Calculations on Ta3Ag (Pm-3n) with DFT (r2SCAN) yield a volume of 18 Å³/atom.
With DFT (LDA), we obtain for a neutral indium interstitial in Ca2CoIn8 (P4/mmm) (33-atom cell) a density of states within about 0.4 eV of the Fermi level of 0.512 states/eV per atom.
Calculations on In4GaTe3Se2 (R-3m) with DFT-PBEsol (remark: without LO-TO splitting) yield a highest zone-center phonon of 134 cm-1.
Calculations on a slab model of the (010) surface of Ba3Cu2O5 (about 8 Å thick (on the ordered crystal's own axes)) with SOGGA yield a work function of 3.2 eV.
Calculations on a neutral P vacancy in Li6PO5Br (F-43m) (52-atom cell) with DFT (r2SCAN) yield a mean outward shift of the defect site's first shell of neighbours of -0.119 Å and a largest shift of a host atom of 0.119 Å.
With DFT-PBEsol, we obtain for BeZn3S4 (I-42m) (remark: without LO-TO splitting) a highest zone-center phonon of 531 cm-1.
Calculations on a nanosheet of YPSe4 (P-1) (1 layer) with HLE17 yield an electron affinity of 5.7 eV.
With WC, we obtain for the (0001) corundum-type In2O3 surface (7.3 Å film) an ionization potential of 7.2 eV. As measured, In2O3 (Ia-3) has an ionisation energy of 8.15 eV.